First-principles data

O/Ti(0001) | HSE06 (our DFT code) | O adsorption energy at 1/4 ML: -6.50 eV | O adsorption energy from 1/4 to 1/2 ML: -6.16 eV | change in work function at 1/4 ML: -0.32 eV
sample 1 of the a-Ti$_{0.50}$(Si,Ge)0.50/Si$_{0.5}$Ge$_{0.5}$ contact stack with S-for-Ge substitution in the amorphous layer (site 6, local environment: 3 Ti, 4 Ge) | HSE06 + SOC | segregation energy from the bulk: -2.14 eV | shift of the electron barrier: 0.204 eV
silicon migration across the C–O–Si⁴⁺ bridge (no. 5, carbon in place of Si³⁺, Si–O–Si = 134°) in model A of the (001) silicon/SiO$_{2}$ interface strained by -4.0% | PET-MAD (a learned potential) | formation energy relative to the atom in crystalline Si: 2.13 eV | energy change in the hop: 1.70 eV
Ir Σ11(113) with Si_Ir at the tight GB site | r²SCAN (our DFT code, relaxing) | segregation energy per defect: -0.358 eV | boundary energy: 0.129 J/m² | excess volume: 1.18 Å | specific resistance: 1.015 fΩ m²
Σ19(116) grain boundary in Cu with C at interstitial site 1 and substitutional C at the loose site | PET-MAD (a learned potential, grain ang: 18, relaxed ang: 14) | segregation energy per defect: -1.17 eV | boundary energy: -0.166 J/m² | excess volume: 0.577 Å
O$_{2}$ interacting with the Zr(0001) slab carrying 1/4 ML of chemisorbed oxygen | the mean of r²SCAN and BEEF-vdW | O2 dissociation barrier: 0.00 eV | O2 dissociative adsorption energy: -11.5 eV | work function before O2 arrives: 4.13 eV
CF2 exchanging with F3Si-OSiF3 | MP2 (PySCF, basis: jun-cc-pV(Q+d)Z) | barrier: 1.573 eV | reaction energy: -0.289 eV
O–Si(IV)–O migration pathway of lithium at the interface between Si(001) and SiO$_{2}$ for charge state +1 (structure B strained by -1.5%, around site 21, Si–O–Si bridges of 150° and 141°) | HSE06 (VASP, on a learned potential's structure) | energy change in the hop: -0.597 eV | migration barrier: 0 eV
substitutional P on Si site 4 (1 Ni, 2 Ge and 2 Si neighbors) in plane 2 of the amorphous Ni$_{0.50}$(Si,Ge)0.50/Si$_{0.5}$Ge$_{0.5}$ interface (sample 4) | a tunnelling model on r²SCAN (our DFT code, unrelaxed) | log10 of the contact resistivity in Ω cm²: -9.20
Σ7 (111) twist grain boundary in Rh with a vacancy at its most open site | PET-MAD (a learned potential) | segregation energy per defect: -0.666 eV | boundary energy: 1.10 J/m² | excess volume: 0.303 Å
O-doped Ir Σ11(113) grain boundary (interstitial site 1, 2-fold cell) | PET-MAD (a learned potential) | segregation energy per defect: -0.525 eV | boundary energy: 0.109 J/m² | excess volume: 0.484 Å
O/Hf(0001) | BEEF-vdW (VASP, free layers: 2, layers: 5) | O adsorption energy at 1/4 ML: -5.96 eV | O adsorption energy from 1/4 to 1/2 ML: -5.73 eV | change in work function at 1/4 ML: -0.27 eV | upright O vibration at 1/4 ML: 426 cm⁻¹
O2 on a monolayer of Os on Zn(0001), with oxygen at 3/4 ML | BEEF-vdW (Quantum ESPRESSO) (remark: may be unconverged) | work function before O2 arrives: 6.41 eV
boron diffusion via Si⁰-Si³⁺-O in the rough Si(001)/SiO$_{2}$ interface model (entry 1, d(Si-Si) = 2.35 Å, ∠Si-O-Si = 115°) | PET-MAD (a learned potential) | energy change in the hop: 0.296 eV | migration barrier: 1.33 eV
reaction in which CHI inserts into the bond between H$_{3}$C and GeH$_{3}$ | OrbMol (a learned potential, on PBE0 structures) | insertion barrier: 24.75 kJ/mol | reaction energy: -370.14 kJ/mol | singlet-triplet gap of the attacker: 11.09 kJ/mol
Sb-doped a-Ti$_{0.50}$(Si,Ge)0.50/Si$_{0.5}$Ge$_{0.5}$ contact (wide sample 3, dopant on Si site 1 in plane 5, coordination: 3 Ge + 1 Si) | a tunnelling model on HSE06 + SOC | log10 of the contact resistivity in Ω cm²: -9.25
O hopping along Si³⁺-AlH(for O)-Ge(for Si³⁺) at a Si(110)/SiO2 interface, model D (across 13: Si-O-Si 137°) | HSE06 (VASP, on relaxed structures, cutoff ev: 600, fock grid: Normal) | formation energy relative to the atom in crystalline Si: -2.13 eV | energy change in the hop: 1.62 eV
O on Pd–Co–Pd(111) | PET-MAD (a learned potential) | O adsorption energy at 1/4 ML: -1.83 eV | O adsorption energy from 1/4 to 1/2 ML: -1.33 eV | O adsorption energy from 1/2 to 1 ML: -0.0613 eV | upright O vibration at 1/4 ML: 451 cm⁻¹
I hopping along NH(for O)-Ge(for Si⁴⁺)-O in amorphous SiO2, model A (around 116: Si-O-Si 154° and 141°) | PET-MAD (a learned potential) | formation energy relative to the atom in crystalline Si: -0.805 eV | migration barrier: 1.57 eV
oxygen on Co(0001), after 30 L of O2 at 400 K | PET-MAD (a learned potential) | adsorption energy of the last O atoms: -2.58 eV | mean O adsorption energy: -3.50 eV
Ru (10$\bar{1}$3) grain boundary (structure 2) with vacancies at both the loose and tight sites | PET-MAD (a learned potential, grain ang: 16, relaxed ang: 11) | segregation energy per defect: -0.32 eV | boundary energy: 3.70 J/m² | excess volume: 0.995 Å
As for Ge in the film (site 24, with 7 Ti as neighbours) at a contact of amorphous Ti0.50(Si,Ge)0.50 on Si0.5Ge0.5, wide sample 6 | HSE06 + SOC | segregation energy from the bulk: -1.48 eV | shift of the electron barrier: -0.017 eV
Ga for Si in the film (site 14, with 6 Ti and 2 Si as neighbours) at a contact of amorphous Ti0.33Si0.67 on Si, sample 4 | r²SCAN (VASP, relaxed) | segregation energy from the bulk: -0.779 eV | shift of the electron barrier: 0.00767 eV | volume added by the dopant: 0.859 Å³
Al atom jumping along Si(0)–Si(III)–O in Si(110)/SiO$_{2}$ interface model A (entry 34, Si–Si = 2.42 Å, Si–O–Si = 143°) at strain ε = -1.2% | PET-MAD (a learned potential) | energy change in the hop: 0.776 eV | migration barrier: 1.66 eV
O2 on Os(0001), bare | the mean of r²SCAN and BEEF-vdW | O2 dissociation barrier: 0.00 eV | O2 dissociative adsorption energy: -4.89 eV | work function before O2 arrives: 5.47 eV
indium replacing silicon at site 1 (surrounded by 1 Ti and 4 Si) in atomic plane 1 of sample 10 of an amorphous Ti$_{0.50}$Si$_{0.50}$ contact on silicon | HSE06 + SOC | segregation energy from the bulk: -1.02 eV | shift of the electron barrier: 0.0749 eV
B for Si in plane 2 (site 4, with 3 Ti and 3 Si as neighbours) at a contact of amorphous Ti0.50Si0.50 on Si, sample 14 | HSE06 + SOC | segregation energy from the bulk: -0.748 eV | shift of the electron barrier: 0.216 eV
interstitial B in the amorphous film of an a-Co$_{0.50}$Si$_{0.50}$/Si contact (site 1, 1 Co and 3 Si neighbors, sample 1) | r²SCAN | volume added by the dopant: 3.81 Å³ | energy left once the dopant is taken out: 0.0011 eV | volume change left once the dopant is taken out, in size: 0.38 Å³
a Σ5(310) grain boundary in W with H in hole 1, in a 2-fold cell | r²SCAN | segregation energy per defect: -1.07 eV | excess volume: 0.347 Å | specific resistance: 1.093 fΩ m²
the insertion of GeH2 into H3Ge-OH | CCSD(T) at the basis limit | binding energy of the complex: 63.28 kJ/mol | insertion barrier: -3.80 kJ/mol | reaction energy: -174.92 kJ/mol
C for Si in plane 4 (site 1, with 2 Ge and 2 Si as neighbours) at a contact of amorphous Ti0.62(Si,Ge)0.38 on Si0.5Ge0.5, sample 3 | r²SCAN | volume added by the dopant: -14.7 Å³ | energy left once the dopant is taken out: 0.00089 eV | volume change left once the dopant is taken out, in size: 0.021 Å³
the insertion of Al(CH3) into H3SiH2Si-F | MP2 (Psi4, basis: jun-cc-pV(Q+d)Z) | binding energy of the complex: 9.43 kJ/mol | insertion barrier: 5.82 kJ/mol | reaction energy: -200.70 kJ/mol